{"formula": "O vacancy near the interface of SiO2 on 4H-SiC, polar (0001)/(000-1) faces", "case": "5.2 Å into the amorphous SiO2 from interface 1, the Si face, (0001), of 4H-SiC against SiO2, total charge 0, reaction: Si-Si + NH3 → Si-NH2 + H-Si", "xc": "r2SCAN+rVV10", "remark": "one path at one site in one model; an end point may not be fully relaxed; the path dips below its start; the reactants have a lower arrangement; not checked against measurements", "ΔE_IS vs. neutral site + NH3(g) [eV]": -0.15}